First-principles data

Formula  System  Functional  Remark  Result
otherwise clean silicon (001) surface with (2×1) terraces separated by rebonded SB steps  reaction H* + H* → H2(g) (recombinative desorption) at the two atoms of the upper terrace's last dimer (Si-H and Ge-H), 4.73 nm² cell  HSE06-D3(BJ)//r²SCAN+rVV10  r2SCAN+rVV10 missed its lab check on barriers; its electronic state is in doubt; the steps were kept buckled, though a level form with spins is lower in some methods  activation barrier 2.20 eV
α-cristobalite SiO2(101) with a single-silanol surface concentration of 4.9 × 10¹⁴ cm⁻²  reaction O-SiH(NMe2)2* + NH2 → O-SiH(NMe2)(NMeCH2)* + NH3 (hydrogen abstraction by a radical; following O-H* + SiH(NMe2)3 → O-SiH(NMe2)2* + HNMe2; the grafted Si is bonded to one O of the surface), 1.63 nm² cell  RPBE//r²SCAN+rVV10  not checked against measurements; depends by tenths of an eV on whether the radical is hydrogen-bonded; depends on whether the radical takes a hydrogen bond  activation barrier (from the adsorbed state) 0.01 eV; transition-state energy (relative to the separated reactants) -0.02 eV; reverse barrier (from the adsorbed products) 0.73 eV; overall barrier (largest rise from any state to a later one, desorption included) 0.01 eV
Si(100) 2×1 with both atoms of every dimer bearing one F  etch step (*Si)SiF3 + *Ge-F → *Si + *Ge + SiF4(g) (SiF4 leaving, with a neighbour's F; once the site has reacted with 2 F2; Ge in place of one of the site's Si neighbours), 1.18 nm² cell  r²SCAN+rVV10  this method missed its lab check on barriers  activation barrier 0.77 eV; reverse barrier (from the adsorbed products) 1.08 eV
β-Si3N4(0001) terminated with 6.0 NH2 and 6.0 NH groups per nm²  reaction N-H* + SiMe(NMe2)3 → N-SiMe(NMe2)2* + HNMe2 (first ligand exchange), 1.50 nm² cell  HSE06-D3(BJ)//r²SCAN+rVV10  r2SCAN+rVV10 missed its lab check on barriers  activation barrier (from the adsorbed state) 2.10 eV; transition-state energy (relative to the separated reactants) 1.39 eV; reverse barrier (from the adsorbed products) 2.27 eV; overall barrier (largest rise from any state to a later one, desorption included) 2.10 eV